Simulation summary

| Formula | Symmetry | System | Method | Result |
|---|---|---|---|---|
| Pt3InSb | P-6m2 | in the unit cell of Ni3InSb | r2SCAN+rVV10 | near-Fermi-level density of states (DOS, window half-width ≈ 0.2 eV) 0.282 states/eV per atom |
| Hf2C | P-3m1 | - | HSE06 | near-Fermi-level density of states (DOS, window half-width ≈ 0.2 eV) 0.500 states/eV per atom; average band velocity magnitude at E_F 4.222 10⁵ m/s |
| MgAuCu2 | I4/mmm | - | TPSS | near-Fermi-level density of states (DOS, window half-width ≈ 0.2 eV) 0.296 states/eV per atom; average band velocity magnitude at E_F 11.04 10⁵ m/s |
| LiIrBi2O6 | R3 | biaxially strained by -3.6% in the (11-20) plane | r²SCAN | near-Fermi-level density of states (DOS, window half-width ≈ 0.2 eV) 0.449 states/eV per atom; total energy per atom referenced to zero strain 13.77 meV/atom; mean biaxial stress (tension positive) -5.059 GPa |